bare Nb(110) substrate, ordered monolayer of the thiol C10H5F17S (R-SH → RS* + ½ H2, R = 1H,1H,2H,2H-perfluorodecyl), packing density 2.61 molecules/nm², 1 per supercell | optB88-vdW on rev-vdW-DF2 geometries (remark: this kind of calculation missed its lab check; such changes were mostly too negative; noisy by about 0.05 eV) | change in work function on coating: -0.91 eV